Calculated properties

## tetragonal CrO4Y (I4122)
r²SCAN+U and HSE06 results
maximum longitudinal piezoelectric stress coefficient: 0.00 C/m2
maximum longitudinal piezoelectric coefficient d33*: 0.0 pC/N
highest shear-mode piezoelectric charge coefficient: 2.7 pC/N
abs(dh): 0.0 pC/N
largest longitudinal piezoelectric voltage constant: 0.0 mV m/N
largest electromechanical coupling k_t²: 0.0 %

## cubic ordered Mg0.25Cd0.75O (P-43m)
r2SCAN results
maximum longitudinal piezoelectric stress coefficient: 1.00 C/m2
maximum longitudinal piezoelectric coefficient d33*: 13.3 pC/N
highest shear-mode piezoelectric charge coefficient: 23.1 pC/N
abs(dh): 0.0 pC/N
largest longitudinal piezoelectric voltage constant: 129 mV m/N
largest electromechanical coupling k_t²: 6.9 %

## stannite-type Cu2MgS4Sn
r2SCAN results
maximum longitudinal piezoelectric stress coefficient: 0.27 C/m2
maximum longitudinal piezoelectric coefficient d33*: 3.7 pC/N
highest shear-mode piezoelectric charge coefficient: 7.8 pC/N
abs(dh): 0.0 pC/N
largest longitudinal piezoelectric voltage constant: 41.1 mV m/N
largest electromechanical coupling k_t²: 0.7 %

## AgAlTe2 (I-42d)
r²SCAN+rVV10 and r²SCAN results
maximum longitudinal piezoelectric stress coefficient: 0.10 C/m2
maximum longitudinal piezoelectric coefficient d33*: 2.2 pC/N
highest shear-mode piezoelectric charge coefficient: 5.6 pC/N
abs(dh): 0.0 pC/N
largest longitudinal piezoelectric voltage constant: 26.2 mV m/N
largest electromechanical coupling k_t²: 0.2 %

## hexagonal ordered W0.75Mo0.25S2 (P-6m2)
r²SCAN+rVV10 and r²SCAN results
maximum longitudinal piezoelectric stress coefficient: 0.04 C/m2
maximum longitudinal piezoelectric coefficient d33*: 0.2 pC/N
highest shear-mode piezoelectric charge coefficient: 0.5 pC/N
abs(dh): 0.0 pC/N
largest longitudinal piezoelectric voltage constant: 1.9 mV m/N
largest electromechanical coupling k_t²: 0.0 %

## orthorhombic ordered Mg0.5Zn0.5S (Pmn21)
r2SCAN results
maximum longitudinal piezoelectric stress coefficient: 0.43 C/m2
maximum longitudinal piezoelectric coefficient d33*: 6.2 pC/N
highest shear-mode piezoelectric charge coefficient: 9.1 pC/N
abs(dh): 0.2 pC/N
largest longitudinal piezoelectric voltage constant: 85.7 mV m/N
largest electromechanical coupling k_t²: 2.3 %

## TbBS3 (Pna21)
r2SCAN results
maximum longitudinal piezoelectric stress coefficient: 0.32 C/m2
maximum longitudinal piezoelectric coefficient d33*: 3.0 pC/N
highest shear-mode piezoelectric charge coefficient: 7.4 pC/N
abs(dh): 2.7 pC/N
largest longitudinal piezoelectric voltage constant: 26.3 mV m/N
largest electromechanical coupling k_t²: 0.8 %

## SrNbAsO6 (P312)
r2SCAN results
maximum longitudinal piezoelectric stress coefficient: 0.22 C/m2
maximum longitudinal piezoelectric coefficient d33*: 3.1 pC/N
highest shear-mode piezoelectric charge coefficient: 8.8 pC/N
abs(dh): 0.0 pC/N
largest longitudinal piezoelectric voltage constant: 20.8 mV m/N
largest electromechanical coupling k_t²: 0.1 %

## tetragonal CrO6PdSb (P42nm)
r²SCAN+U and PBEsol+U results
maximum longitudinal piezoelectric stress coefficient: 0.08 C/m2
maximum longitudinal piezoelectric coefficient d33*: 0.2 pC/N
highest shear-mode piezoelectric charge coefficient: 0.3 pC/N
abs(dh): 0.1 pC/N
largest longitudinal piezoelectric voltage constant: 1.5 mV m/N
largest electromechanical coupling k_t²: 0.0 %

## orthorhombic GaNO2Zn2 (Cmc21)
r2SCAN results
maximum longitudinal piezoelectric stress coefficient: 0.92 C/m2
maximum longitudinal piezoelectric coefficient d33*: 5.6 pC/N
highest shear-mode piezoelectric charge coefficient: 8.9 pC/N
abs(dh): 0.9 pC/N
largest longitudinal piezoelectric voltage constant: 54.8 mV m/N
largest electromechanical coupling k_t²: 3.1 %

## rhombohedral IrNb3O24P6 (R3)
r2SCAN results
maximum longitudinal piezoelectric stress coefficient: 0.23 C/m2
maximum longitudinal piezoelectric coefficient d33*: 1.8 pC/N
highest shear-mode piezoelectric charge coefficient: 3.5 pC/N
abs(dh): 1.3 pC/N
largest longitudinal piezoelectric voltage constant: 18.7 mV m/N
largest electromechanical coupling k_t²: 0.3 %

## monoclinic Br4NbOTl (C2)
r²SCAN+rVV10 and r²SCAN results
maximum longitudinal piezoelectric stress coefficient: 1.34 C/m2
maximum longitudinal piezoelectric coefficient d33*: 21.8 pC/N
highest shear-mode piezoelectric charge coefficient: 20.5 pC/N
abs(dh): 11.3 pC/N
largest longitudinal piezoelectric voltage constant: 183 mV m/N
largest electromechanical coupling k_t²: 22.8 %

## half-Heusler CoGeNb
r2SCAN results
maximum longitudinal piezoelectric stress coefficient: 0.62 C/m2
maximum longitudinal piezoelectric coefficient d33*: 2.9 pC/N
highest shear-mode piezoelectric charge coefficient: 5.0 pC/N
abs(dh): 0.0 pC/N
largest longitudinal piezoelectric voltage constant: 10.2 mV m/N
largest electromechanical coupling k_t²: 0.4 %

## BaAg2ZrS4 (I222)
r²SCAN+rVV10 and r²SCAN results
maximum longitudinal piezoelectric stress coefficient: 0.19 C/m2
maximum longitudinal piezoelectric coefficient d33*: 9.2 pC/N
highest shear-mode piezoelectric charge coefficient: 26.7 pC/N
abs(dh): 0.0 pC/N
largest longitudinal piezoelectric voltage constant: 80.2 mV m/N
largest electromechanical coupling k_t²: 0.6 %

## hexagonal GaO3Sc (P63cm)
r2SCAN results
maximum longitudinal piezoelectric stress coefficient: 0.57 C/m2
maximum longitudinal piezoelectric coefficient d33*: 2.5 pC/N
highest shear-mode piezoelectric charge coefficient: 2.7 pC/N
abs(dh): 0.8 pC/N
largest longitudinal piezoelectric voltage constant: 18.0 mV m/N
largest electromechanical coupling k_t²: 0.7 %

## monoclinic BaFe2Se3 (Pm)
r²SCAN+rVV10 and PBEsol+U results
maximum longitudinal piezoelectric stress coefficient: 0.33 C/m2
maximum longitudinal piezoelectric coefficient d33*: 8.4 pC/N
abs(dh): 4.9 pC/N
largest electromechanical coupling k_t²: 0.9 %
largest thin-film piezoelectric coefficient e31,f: 0.18 C/m2
maximum energy harvesting figure of merit: 0.2 GPa

## tetragonal AlLiTe2 (I-42d)
r²SCAN+rVV10 and r²SCAN results
maximum longitudinal piezoelectric stress coefficient: 0.07 C/m2
maximum longitudinal piezoelectric coefficient d33*: 2.0 pC/N
highest shear-mode piezoelectric charge coefficient: 5.8 pC/N
abs(dh): 0.0 pC/N
largest longitudinal piezoelectric voltage constant: 30.0 mV m/N
largest electromechanical coupling k_t²: 0.1 %

## monoclinic BBiS4Sn (P21)
r²SCAN+rVV10 and r²SCAN results
maximum longitudinal piezoelectric stress coefficient: 0.27 C/m2
maximum longitudinal piezoelectric coefficient d33*: 8.9 pC/N
highest shear-mode piezoelectric charge coefficient: 27.2 pC/N
abs(dh): 6.5 pC/N
largest longitudinal piezoelectric voltage constant: 48.5 mV m/N
largest electromechanical coupling k_t²: 1.0 %

## Al2O3 (Pna21)
r2SCAN results
maximum longitudinal piezoelectric stress coefficient: 0.96 C/m2
maximum longitudinal piezoelectric coefficient d33*: 3.3 pC/N
highest shear-mode piezoelectric charge coefficient: 4.1 pC/N
abs(dh): 1.1 pC/N
largest longitudinal piezoelectric voltage constant: 31.4 mV m/N
largest electromechanical coupling k_t²: 2.3 %

## WO(PO4) (P212121)
r²SCAN+U and HSE06 results
maximum longitudinal piezoelectric stress coefficient: 0.24 C/m2
maximum longitudinal piezoelectric coefficient d33*: 2.0 pC/N
highest shear-mode piezoelectric charge coefficient: 5.2 pC/N
abs(dh): 0.0 pC/N
largest longitudinal piezoelectric voltage constant: 21.6 mV m/N
largest electromechanical coupling k_t²: 0.4 %

## orthorhombic CdCu2S2Se2Si (Fmm2)
r2SCAN results
maximum longitudinal piezoelectric stress coefficient: 0.34 C/m2
maximum longitudinal piezoelectric coefficient d33*: 4.1 pC/N
highest shear-mode piezoelectric charge coefficient: 7.7 pC/N
abs(dh): 1.5 pC/N
largest longitudinal piezoelectric voltage constant: 44.1 mV m/N
largest electromechanical coupling k_t²: 1.0 %

## triclinic Ba6Nb2O11 (P1)
r2SCAN results
maximum longitudinal piezoelectric stress coefficient: 0.20 C/m2
maximum longitudinal piezoelectric coefficient d33*: 2.4 pC/N
highest shear-mode piezoelectric charge coefficient: 5.1 pC/N
abs(dh): 0.6 pC/N
largest longitudinal piezoelectric voltage constant: 11.9 mV m/N
largest electromechanical coupling k_t²: 0.1 %

## trigonal ordered Mg0.5Zn0.5Te (P3m1)
r²SCAN+rVV10 and r²SCAN results
maximum longitudinal piezoelectric stress coefficient: 0.19 C/m2
maximum longitudinal piezoelectric coefficient d33*: 5.5 pC/N
highest shear-mode piezoelectric charge coefficient: 10.3 pC/N
abs(dh): 0.7 pC/N
largest longitudinal piezoelectric voltage constant: 69.2 mV m/N
largest electromechanical coupling k_t²: 0.7 %

## K4Al3Si3O12Cl (P-43n)
r2SCAN results
maximum longitudinal piezoelectric stress coefficient: 0.01 C/m2
maximum longitudinal piezoelectric coefficient d33*: 0.1 pC/N
highest shear-mode piezoelectric charge coefficient: 0.2 pC/N
abs(dh): 0.0 pC/N
largest longitudinal piezoelectric voltage constant: 3.3 mV m/N
largest electromechanical coupling k_t²: 0.0 %

## Cu2AlBS4 (I-4)
r2SCAN results
maximum longitudinal piezoelectric stress coefficient: 0.16 C/m2
maximum longitudinal piezoelectric coefficient d33*: 1.6 pC/N
highest shear-mode piezoelectric charge coefficient: 4.2 pC/N
abs(dh): 0.0 pC/N
largest longitudinal piezoelectric voltage constant: 21.3 mV m/N
largest electromechanical coupling k_t²: 0.2 %

## cubic CaH6IrNa (F-43m)
r2SCAN results
maximum longitudinal piezoelectric stress coefficient: 0.08 C/m2
maximum longitudinal piezoelectric coefficient d33*: 1.1 pC/N
highest shear-mode piezoelectric charge coefficient: 2.0 pC/N
abs(dh): 0.0 pC/N
largest longitudinal piezoelectric voltage constant: 15.8 mV m/N
largest electromechanical coupling k_t²: 0.1 %

## orthorhombic BaMgP2Sr (Cmc21)
r²SCAN+rVV10 and r²SCAN results
maximum longitudinal piezoelectric stress coefficient: 0.57 C/m2
maximum longitudinal piezoelectric coefficient d33*: 15.9 pC/N
highest shear-mode piezoelectric charge coefficient: 23.6 pC/N
abs(dh): 4.4 pC/N
largest longitudinal piezoelectric voltage constant: 111 mV m/N
largest electromechanical coupling k_t²: 4.1 %

## In2Te5(I)
r²SCAN+rVV10 and r²SCAN results
maximum longitudinal piezoelectric stress coefficient: 2.33 C/m2
maximum longitudinal piezoelectric coefficient d33*: 82.9 pC/N
highest shear-mode piezoelectric charge coefficient: 142 pC/N
abs(dh): 24.7 pC/N
largest longitudinal piezoelectric voltage constant: 110 mV m/N
largest electromechanical coupling k_t²: 17.2 %

## monoclinic BBaCaFO3 (Cm)
r2SCAN results
maximum longitudinal piezoelectric stress coefficient: 0.72 C/m2
abs(dh): 3.4 pC/N
largest electromechanical coupling k_t²: 3.7 %

## CuAu-ordered In0.5Al0.5As (P-4m2)
r²SCAN+rVV10 and r²SCAN results
maximum longitudinal piezoelectric stress coefficient: 0.04 C/m2
maximum longitudinal piezoelectric coefficient d33*: 0.4 pC/N
highest shear-mode piezoelectric charge coefficient: 0.8 pC/N
abs(dh): 0.0 pC/N
largest longitudinal piezoelectric voltage constant: 3.8 mV m/N
largest electromechanical coupling k_t²: 0.0 %

## tetragonal ordered Mg0.25Cd0.5Zn0.25Se (I-4)
r²SCAN+rVV10 and r²SCAN results
maximum longitudinal piezoelectric stress coefficient: 0.23 C/m2
maximum longitudinal piezoelectric coefficient d33*: 4.5 pC/N
highest shear-mode piezoelectric charge coefficient: 7.9 pC/N
abs(dh): 0.0 pC/N
largest longitudinal piezoelectric voltage constant: 55.9 mV m/N
largest electromechanical coupling k_t²: 0.7 %

## tetragonal AgAlHg2Se4 (I-42m)
r²SCAN+rVV10 and r²SCAN results
maximum longitudinal piezoelectric stress coefficient: 0.59 C/m2
maximum longitudinal piezoelectric coefficient d33*: 14.7 pC/N
highest shear-mode piezoelectric charge coefficient: 32.2 pC/N
abs(dh): 0.0 pC/N
largest longitudinal piezoelectric voltage constant: 76.8 mV m/N
largest electromechanical coupling k_t²: 2.3 %